First-principles data

Task: estimate the HSE06 result for Cu on Ge's site in diamond-cubic Ge [Fd-3m] (at the measured lattice, charge 0, spin 1/2, about Cs symmetry, nucleus: Cu with 4 Ge at 2.30 to 2.38 Å, part of the defect and with the most spin) (remark: transition-metal guests' couplings missed their lab check; probably depends on the cell's size; sensitive to the k-mesh; rough, as it's sensitive to the k-mesh; the orbital term is left out, and may be large).
Answer: ⁶³Cu anisotropic hyperfine constant b (A∥ = a + 2b) 39.7 MHz

Q: What does PBEsol on HSE06 geometries give for a Cu–In defect pair (Cu_Zn–In_Zn) in B4 ZnO (charge +1, spin 1/2, about C1 symmetry, nucleus: Cu with 4 O at 1.91 to 2.14 Å, part of the defect and with the most spin) (remark: transition-metal guests' couplings missed their lab check; the orbital term is left out, and may be large)?
A: The ⁶³Cu anisotropic hyperfine constant b (A∥ = a + 2b) is -199 MHz.

Task: estimate the r²SCAN on HSE06 geometries result for Mg on Hf's site next to interstitial Cu in monoclinic HfO2 [P21/c] (charge 0, spin 1/2, about C1 symmetry, nucleus: Cu with 4 O at 1.90 to 1.95 Å, 1 Mg at 2.46 Å and 1 Hf at 2.65 Å, part of the defect and with the most spin) (remark: transition-metal guests' couplings missed their lab check; the orbital term is left out, and may be large).
Answer: ⁶³Cu anisotropic hyperfine constant b (A∥ = a + 2b) -233 MHz